Computed values

PBEsol run on Pca2₁ ZrO2 with 6.25% Lu on cation sites, compensated by vacancies on 1.56% of O sites, coherently strained (001) film, +2% biaxial, disorder represented by one Zr30Lu2O63 quasirandom cell, single ferroelectric domain, 1-axis long, 3-axis parallel to the fluorite-referenced polarization (remark: not checked against measurements) finished: elastic constant C11 = 249 GPa, elastic constant C22 = 338 GPa, elastic constant C33 = 328 GPa, elastic constant C23 = 107 GPa, elastic constant C13 = 78 GPa, elastic constant C12 = 80 GPa
ωB97X-D3(BJ) run on the transition state of the gas-phase reaction Ru(C2H5)Cp(CO)2 + cyclo[NHSiH2NHSiH2] → Ru(NHSiH2NHSiH2CH2CH3)Cp(CO)2, singlet path; second reactant: a molecular model of a silazane ring of two Si; surface modeled: silicon nitride finished: Si-C distance (forming bond) = 2.04 Å, Si-C Mayer bond order (forming bond) = 0.73
HSE06 on r2SCAN geometries run on a-Ga-Zn-O (cation ratio Ga:Zn = 5:1), O atom (bonded to 1 Ga and 3 Zn; 2.65 Å from the defect) at an O vacancy (charge 0; the missing O was bonded to 2 Ga and 2 Zn; nearest metals Ga at 1.5 Å, Ga at 1.7 Å, Zn at 2.5 Å, Zn at 2.6 Å and Ga at 3.3 Å) (remark: such values missed their lab check; a learned potential made the glass) finished: quadrupole coupling C_Q of ¹⁷O = 2.63 MHz
r2SCAN+rVV10 run on amorphous Al2O3 with 7.2 OH per nm², surface Al atom (bonded to 5 O; 1.9 Å below the adsorbate-free surface's top heavy atom) beside intact adsorbed AlMe2(OiPr), coverage 0.90 per nm² (remark: one small patch, and a learned potential made the glass; the surface is metastable, as it has a lower form; a bond of the surface opens) finished: shortest bond length Al-O = 1.75 Å, longest bond length Al-O = 2.14 Å
r2SCAN+rVV10 run on surface obtained from the bare (111) face of bixbyite-structured In2O3 by exchanging 1.7 O per nm² for 2 Br apiece, surface unit cell of 1.78 nm² (remark: from a provisional projection) finished: mean ICOHP of the intact back bonds to O before the modification (surface In bonded to 1 Br of the added atoms) = -3.48 eV, mean ICOHP of the intact back bonds to O after the modification (surface In bonded to 1 Br of the added atoms) = -3.51 eV
a collision-limit estimate on CCSD(T)//PBE0-D3(BJ) run on gas-phase reaction ZrI(NMe2)3 → Zr(NMe2)3 + I (remark: not checked against measurements) finished: log10 of an upper bound on the high-pressure rate constant in s⁻¹ (200 °C) = -26.4, log10 of an upper bound on the high-pressure rate constant in s⁻¹ (300 °C) = -18.8, log10 of an upper bound on the high-pressure rate constant in s⁻¹ (400 °C) = -13.5
optB88-vdW//rev-vdW-DF2 run on the reaction C2* → 2 C* on Ru/Si-terminated CsCl-type RuSi(110) (remark: not checked against measurements) finished: reaction energy (each species adsorbed separately) = 0.14 eV
DD-RSH-CAM run on ScAl7N8 (Cm), Fe on Sc's site, an ordered alloy (remark: this method missed its lab check on levels) finished: emission width at 300 K (hole capture at charge -1) = 0.64 eV
PBEsol run on zinc blende AlN with Mg on 16.7% of the cation sites and Zr on 16.7% of the cation sites, stress-free, one quasi-random Al32Mg8Zr8N48 cell (remark: not checked against measurements) finished: energy relative to the wurtzite phase = 58.8 meV per formula unit
harmonic transition-state theory on r2SCAN+rVV10//rev-vdW-DF2 run on the reaction CH3OH* → CH3* + OH* on Mo(321) (remark: the same calculation in rev-vdW-DF2 missed its lab check on barriers) finished: log10 of the forward rate constant in s⁻¹ (200 °C) = 6.5, log10 of the forward rate constant in s⁻¹ (300 °C) = 7.8, log10 of the forward rate constant in s⁻¹ (400 °C) = 8.8, log10 of the backward rate constant in s⁻¹ (300 °C, per site at unit coverages) = -15.4, log10 of the reaction probability per collision from the gas (300 °C) = 0.0
transition-state theory with Eckart tunneling on ωB97M-V//ωB97X-D3(BJ) run on ligand-exchange channel of the gas-phase In(CH3)3 + SiH3N(CH3)2 reaction leading to In(N(CH3)2)(CH3)2 + SiH3CH3 (remark: not checked against measurements) finished: log10 of the reaction probability per collision (100 °C, high-pressure limit) = -16.2, log10 of the reaction probability per collision (200 °C, high-pressure limit) = -14.3, log10 of the reaction probability per collision (300 °C, high-pressure limit) = -13.1, log10 of the reaction probability per collision (400 °C, high-pressure limit) = -12.1
harmonic transition-state theory on r2SCAN+rVV10//rev-vdW-DF2 run on reaction acac* → CH3CCHC(CH3)O* + O* on Al-terminated θ-CuAl2(001), acac: acetylacetonate (remark: the same calculation in rev-vdW-DF2 missed its lab check on barriers) finished: log10 of the backward rate constant in s⁻¹ (300 °C, per site at unit coverages) = 0.0
PBEsol run on Si(001)-(2×1) slab with the remaining surface sites passivated by hydrogen, band of the wag of AsH2 bonded to Ge (one mode per cell) at the reacting site after the step AsH3(g) → AsH2* + H* (at the two atoms of one dimer (bare Ge and bare Ge)), 2.4 nm² supercell (remark: not checked against measurements; the product may have lower forms; rough, from few k-points) finished: infrared intensity (per cell, summed over both in-plane directions) = 82 km/mol
transition-state theory on optB88-vdW//r2SCAN+rVV10 run on NH2-terminated α-cristobalite SiO2(101) (4.9 NH2/nm²), reaction N-H* + SiMe3(NMe2) → N-SiMe3* + HNMe2 (SiMe3(NMe2) = (dimethylamino)trimethylsilane), lateral cell area 1.63 nm², under 10 Pa of gas (remark: r2SCAN+rVV10 missed its lab check on sticking probabilities; the slab has a lower form; the surface is metastable, as it has a lower form) finished: Arrhenius activation energy of the reaction from the adsorbed state (250 °C) = 1.28 eV, log10 of the rate constant of the reaction from the adsorbed state in s⁻¹ (250 °C) = -1.9, log10 of the reverse rate constant in s⁻¹ (250 °C) = -3.6, log10 of the reaction probability per collision (250 °C) = -12.2
r2SCAN-D4//ωB97X-D3(BJ) run on gas-phase ion-pair formation e⁻ + GeF4(thf) → GeF3(thf)⁺ + F⁻ + e⁻, thf: tetrahydrofuran (remark: not checked against measurements) finished: thermochemical threshold energy at 0 K = 8.66 eV
RPBE ΔSCF on r2SCAN+rVV10 geometries run on bare RuAl (110) substrate, C atom (in C2H6Si; bonded to 3 H and Si; one of 2 alike) of reacted SiHMe3 (split into C2H6Si (on Ru), H (on Ru) and CH3 (on Ru)), surface coverage 1.00 nm⁻² (remark: not checked against measurements; other products may be lower) finished: core-level C 1s binding-energy shift (relative to C bonded to 3 H and Si in gaseous SiHMe3, after adding the adsorbate-free surface's work function) = -1.76 eV